## wurtzite gallium mononitride (P63mc), strontium on the gallium site, charge 0, spin 1/2, about Cs symmetry, nucleus: Ga with 4 N at 1.94 to 2.00 Å, 4.94 Å from the atom with the most spin
DD-PBE0 on HSE06 geometries results
remark: the isotropic part lacks core polarization
isotropic ⁶⁹Ga hyperfine coupling a: -4.89 MHz
axial ⁶⁹Ga hyperfine coupling b (A∥ = a + 2b): 0.17 MHz